Crystal  Space group  Functional  Result
CaCo2GeN  Cmcm  DFT (r2SCAN)  elastic stiffness C11 187 GPa; elastic stiffness C12 76.2 GPa; elastic stiffness C13 88.0 GPa; elastic stiffness C22 253 GPa; elastic stiffness C23 63.1 GPa; elastic stiffness C33 230 GPa
PbFe<sub>2</sub>(P<sub>2</sub>O<sub>7</sub>)<sub>2</sub>  P-1  r²SCAN+U  elastic stiffness C24 12.7 GPa; elastic stiffness C25 -22.1 GPa; elastic stiffness C26 4.1 GPa; elastic stiffness C34 -12.0 GPa; elastic stiffness C35 -7.1 GPa; elastic stiffness C36 17.5 GPa
Mg(HSeO3)2·4H2O  C2/c  r²SCAN+rVV10  elastic stiffness C11 49.9 GPa; elastic stiffness C12 20.3 GPa; elastic stiffness C13 31.7 GPa; elastic stiffness C22 39.4 GPa; elastic stiffness C23 20.2 GPa; elastic stiffness C33 82.3 GPa
LiBC<sub>2</sub>O<sub>4</sub>F<sub>2</sub>·2H<sub>2</sub>O  P2<sub>1</sub>/c  r²SCAN+rVV10  elastic stiffness C44 13.7 GPa; elastic stiffness C55 8.0 GPa; elastic stiffness C66 10.9 GPa; elastic stiffness C15 3.9 GPa; elastic stiffness C25 5.5 GPa; elastic stiffness C35 -4.3 GPa
CaSnF<sub>4</sub>  P4/mmm  DFT (r2SCAN)  elastic stiffness C11 117 GPa; elastic stiffness C12 66.8 GPa; elastic stiffness C13 58.3 GPa; elastic stiffness C33 147 GPa; elastic stiffness C44 25.7 GPa; elastic stiffness C66 42.2 GPa
HfTiNiIr  F-43m  DFT (r2SCAN)  elastic stiffness C11 187 GPa; elastic stiffness C12 187 GPa; elastic stiffness C44 39.4 GPa
AgGaO(SeO<sub>4</sub>)  C2/c  DFT (r2SCAN)  elastic stiffness C46 2.8 GPa
Sr<sub>2</sub>BiAlTe<sub>5</sub>  Cmc2<sub>1</sub>  r²SCAN+rVV10  elastic stiffness C11 74.1 GPa; elastic stiffness C12 19.8 GPa; elastic stiffness C13 28.2 GPa; elastic stiffness C22 50.1 GPa; elastic stiffness C23 27.3 GPa; elastic stiffness C33 50.5 GPa
TaFeIrPt  Pmmm  DFT (r2SCAN)  elastic stiffness C44 160 GPa; elastic stiffness C55 217 GPa; elastic stiffness C66 160 GPa
ordered Sr<sub>0.5</sub>Ca<sub>0.5</sub>RuGe  P4mm  DFT (r2SCAN)  elastic stiffness C11 152 GPa; elastic stiffness C12 45.6 GPa; elastic stiffness C13 34.3 GPa; elastic stiffness C33 56.2 GPa; elastic stiffness C44 28.7 GPa; elastic stiffness C66 69.9 GPa
ordered In<sub>0.25</sub>Al<sub>0.75</sub>Te  P6<sub>3</sub>mc  r²SCAN+rVV10  elastic stiffness C11 71.5 GPa; elastic stiffness C12 20.3 GPa; elastic stiffness C13 8.8 GPa; elastic stiffness C33 28.7 GPa; elastic stiffness C44 8.5 GPa
HfTi<sub>2</sub>Ni<sub>4</sub>As<sub>4</sub>  Pm  DFT (r2SCAN)  elastic stiffness C46 0.5 GPa